{"formula": "cobalt", "sg": "Fm-3m", "case": "N–N interstitial–interstitial complex, 108-site supercell, N–N distance 2.61 Å, 2 shared host neighbors, each N coordinated by 6 Co", "xc": "DFT-r2SCAN", "atomic magnetic moment of nitrogen [μ_B]": 0.03}